First-principles data

PET-MAD-S 1.6 (machine-learned potential) gives ordered AlTa₀.₅Nb₀.₅O₄ (Cm) (+3% axial strain in the [100] direction) an energy difference ΔE with respect to the unstrained lattice of 5.676 meV/atom and an axial stress under uniaxial loading (tensile positive) of 4.897 GPa.
PET-MAD-S 1.6 (machine-learned potential) gives ordered Sc₀.₂₅Ga₀.₂₅Al₀.₅N (Pm) (+1.5% axial strain in the [010] direction) an energy difference ΔE with respect to the unstrained lattice of 2.030 meV/atom and an axial stress under uniaxial loading (tensile positive) of 3.722 GPa.
DFT (PBEsol) gives ScMg2Se3F (P-6m2) (-1.5% biaxial strain in the (0001) plane) an energy difference ΔE with respect to the unstrained lattice of 4.969 meV/atom and an average of the two in-plane principal stresses (tension taken as positive) of -2.903 GPa.
rigid-ion Morse (force field) predicts that Ba2TiSnO6 (P4/mmm) (-1% biaxial strain in the (001) plane) has an energy difference ΔE with respect to the unstrained lattice of 2.265 meV/atom and an average of the two in-plane principal stresses (tension taken as positive) of -2.757 GPa.
DFT (PBEsol) gives Cs2 Hg1 O2 (I4/mmm) (+2% (001) biaxial strain) an energy difference ΔE with respect to the unstrained lattice of 2.226 meV/atom and an average of the two in-plane principal stresses (tension taken as positive) of 0.600 GPa.
r2SCAN meta-GGA gives Ge2 Si3 Sn1 (Imm2) (-2.4% (001) biaxial strain) an energy difference ΔE with respect to the unstrained lattice of 12.84 meV/atom and an average of the two in-plane principal stresses (tension taken as positive) of -3.752 GPa.
DFT (PBEsol) gives ordered BaZr₀.₅Ti₀.₅O₃ (Fm-3m) (-0.5% axial strain in the [001] direction) an energy difference ΔE with respect to the unstrained lattice of 0.312 meV/atom and an axial stress under uniaxial loading (tensile positive) of -1.406 GPa.
SevenNet-l3i5 (machine-learned potential) gives cadmium pyrotantalate (Fd-3m) (+3% (110) biaxial strain) an energy difference ΔE with respect to the unstrained lattice of 20.61 meV/atom and an average of the two in-plane principal stresses (tension taken as positive) of 8.122 GPa.
DFT (PBEsol) gives bilayer iridate Sr₃Ir₂O₇ (Ccce) (-1% axial strain in the [100] direction) an energy difference ΔE with respect to the unstrained lattice of 0.455 meV/atom and an axial stress under uniaxial loading (tensile positive) of -1.108 GPa.
Stillinger-Weber (force field) predicts that Cd2 S2 Se1 Zn1 (Imm2) (-3.6% axial strain in the [010] direction) has an energy difference ΔE with respect to the unstrained lattice of 8.878 meV/atom and an axial stress under uniaxial loading (tensile positive) of -3.216 GPa.
PET-OMat-S (machine-learned potential) gives Fe2 Ni3 Pd1 Pt2 (Pmm2) (-3% axial strain in the [001] direction) an energy difference ΔE with respect to the unstrained lattice of 4.870 meV/atom and an axial stress under uniaxial loading (tensile positive) of -3.863 GPa.
MACE-MPA-0 (machine-learned potential) predicts that Al1 Ga2 Sb3 (Imm2) (+3% axial strain in the [100] direction) has an energy difference ΔE with respect to the unstrained lattice of 5.538 meV/atom and an axial stress under uniaxial loading (tensile positive) of 1.959 GPa.
PET-OMAD-S (machine-learned potential) gives Ag5 As1 (R32) (-1.6% (0001) biaxial strain) an energy difference ΔE with respect to the unstrained lattice of 5.106 meV/atom and an average of the two in-plane principal stresses (tension taken as positive) of -3.254 GPa.
MACE-MPA-0 (machine-learned potential) predicts that Hf1 O6 Sn1 Sr2 (I4/m) (-3% (001) biaxial strain, out-of-plane dimension fixed) has an energy difference ΔE with respect to the unstrained lattice of 27.89 meV/atom and an average of the two in-plane principal stresses (tension taken as positive) of -11.67 GPa.
MACE-MPA-0 (machine-learned potential) predicts that Al1 As2 Ga2 P1 (P3m1) (-1.5% (11-20) biaxial strain) has an energy difference ΔE with respect to the unstrained lattice of 4.835 meV/atom and an average of the two in-plane principal stresses (tension taken as positive) of -2.312 GPa.
DFT (PBEsol) gives Au1 In4 (Ccce) (+2% (010) biaxial strain) (remark: doubtful) an energy difference ΔE with respect to the unstrained lattice of 3.916 meV/atom.
DFT (PBEsol) gives orthorhombic barium titanate (+2.4% (001) biaxial strain, out-of-plane dimension fixed) an energy difference ΔE with respect to the unstrained lattice of 15.20 meV/atom and an average of the two in-plane principal stresses (tension taken as positive) of 7.728 GPa.
DFT-LDA gives Al1 Ga2 In1 N3 P1 (Pm) (-1% (001) biaxial strain) an energy difference ΔE with respect to the unstrained lattice of 2.440 meV/atom and an average of the two in-plane principal stresses (tension taken as positive) of -2.831 GPa.
optB88-vdW predicts that GeSiC2 (R3m) (+1% biaxial strain in the (11-20) plane) has an energy difference ΔE with respect to the unstrained lattice of 3.339 meV/atom and an average of the two in-plane principal stresses (tension taken as positive) of 4.637 GPa.
MACE-MPA-0+D3(BJ) (machine-learned potential) predicts that wurtzite CdS (P63mc) (+1% uniaxial strain along [11-20]) has an energy difference ΔE with respect to the unstrained lattice of 0.211 meV/atom and an axial stress under uniaxial loading (tensile positive) of 0.274 GPa.
DFT (PBEsol) gives HfTiO4 (C2/m) (-1.5% uniaxial strain along [010]) an energy difference ΔE with respect to the unstrained lattice of 2.073 meV/atom and an axial stress under uniaxial loading (tensile positive) of -3.248 GPa.
r2SCAN meta-GGA predicts that Ba1 O6 Pb1 Ti2 (Pmm2) (+3% (100) biaxial strain) (remark: doubtful: it relaxed to a cell whose proportions differ from the given one's by over 8%) has an energy difference ΔE with respect to the unstrained lattice of 11.24 meV/atom and an average of the two in-plane principal stresses (tension taken as positive) of 4.467 GPa.
DFT (PBEsol) gives In1 N2 Y1 (C2/m) ([100] axis strained by +2%, remaining dimensions unchanged) an energy difference ΔE with respect to the unstrained lattice of 4.984 meV/atom and an axial stress under uniaxial loading (tensile positive) of 6.029 GPa.
DFT (PBE) gives La2LuAlO6 (R-3) (-0.75% biaxial strain in the (0001) plane) an energy difference ΔE with respect to the unstrained lattice of 1.597 meV/atom and an average of the two in-plane principal stresses (tension taken as positive) of -2.434 GPa.